Calculated properties

Compound & Space group & System & Functional & Result & expt. \\
\hline
ZnMn2N2 & I4/mmm & - & r2SCAN & density 6.23 g/cm³; energy above competing phases 139 meV/atom; cohesive energy 3.83 eV/atom; states at Fermi level 0.24 per eV per atom & - \\
Pb2MnSiO6 & P21/m & - & r2SCAN+U & density 7.30 g/cm³; energy above competing phases 72 meV/atom & - \\
BYF & C2/m & - & r2SCAN & density 5.04 g/cm³; cohesive energy 6.01 eV/atom & density 4.97 g/cm³ (monoclinic, single crystal) \\
Ta3AlC2 MAX phase & - & - & r2SCAN & density 12.45 g/cm³; energy above competing phases -16 meV/atom; cohesive energy 7.77 eV/atom; states at Fermi level 0.07 per eV per atom & density 12.2 g/cm³ (theoretical density from lattice parameters) \\
Li2CoFe3O6 & C2/m & - & r2SCAN+U & density 4.96 g/cm³; energy above competing phases 40 meV/atom & - \\
Ca3C2O5(SO4)2 & P2 & - & r2SCAN & density 2.59 g/cm³; energy above competing phases 49 meV/atom; cohesive energy 5.41 eV/atom & - \\
ScNi2B2 & Cmmm & - & r2SCAN & density 5.83 g/cm³; energy above competing phases 360 meV/atom; cohesive energy 5.41 eV/atom; states at Fermi level 0.50 per eV per atom & - \\
SrPtGe & P63/mmc & - & PBE & density 7.99 g/cm³; energy above competing phases 68 meV/atom; cohesive energy 4.45 eV/atom; states at Fermi level 0.72 per eV per atom & - \\
As4S7 & P1 & - & r2SCAN+D4 & density 2.64 g/cm³ & - \\
GdAg2Zn & Fm-3m & - & r2SCAN & density 9.10 g/cm³; cohesive energy 2.98 eV/atom; states at Fermi level 0.56 per eV per atom & - \\
Ti3SbH2 & P42/mmc & - & r2SCAN & density 5.94 g/cm³; cohesive energy 4.09 eV/atom; states at Fermi level 0.587 per eV per atom & - \\
VIrBe & Pnma & - & r2SCAN & density 11.91 g/cm³; energy above competing phases 79 meV/atom; cohesive energy 5.72 eV/atom; states at Fermi level 0.55 per eV per atom & - \\
BaW3O9 & P6/mmm & - & r2SCAN & density 7.52 g/cm³; cohesive energy 6.40 eV/atom; states at Fermi level 0.391 per eV per atom & - \\
ThAsN & P4/nmm & - & r2SCAN & density 8.39 g/cm³; cohesive energy 6.04 eV/atom; states at Fermi level 0.227 per eV per atom & - \\
SbTe2 & C2/m & - & r2SCAN+rVV10 & density 5.89 g/cm³; cohesive energy 2.67 eV/atom & - \\
YCo2RuB2 & Cmmm & no spin & r2SCAN & density 7.94 g/cm³; cohesive energy 5.80 eV/atom; states at Fermi level 0.561 per eV per atom & - \\
Pt7Ga3 & Pmc21 & - & PBE & density 17.04 g/cm³; energy above competing phases 12 meV/atom; cohesive energy 5.15 eV/atom; states at Fermi level 0.55 per eV per atom & - \\
LiAsSe2 & Cc & - & rev-vdW-DF2 & density 4.62 g/cm³; energy above competing phases -14 meV/atom & - \\
Sr4FeO5 & Cmcm & - & r2SCAN+U & density 4.92 g/cm³; energy above competing phases 43 meV/atom & - \\
Ba12Ho7AlO24 & R-3 & - & HSE06 & density 7.06 g/cm³; energy above competing phases 33 meV/atom & - \\
Sm4PtCd & F-43m & - & r2SCAN & density 8.93 g/cm³; energy above competing phases -32 meV/atom; states at Fermi level 0.74 per eV per atom & - \\
Tm2Ag5In & I41/amd & non-spin-polarized & PBE & density 9.98 g/cm³; states at Fermi level 0.48 per eV per atom & - \\
SrCaFe2O6 & R32 & - & r2SCAN & density 5.10 g/cm³; energy above competing phases 16 meV/atom; cohesive energy 5.29 eV/atom; states at Fermi level 0.18 per eV per atom & - \\
bismuth cuprate & C2/c & - & r2SCAN & density 8.38 g/cm³; energy above competing phases 40 meV/atom; cohesive energy 3.95 eV/atom & Bi2CuO4 (kusachiite, P4/ncc): density 8.5 g/cm³ \\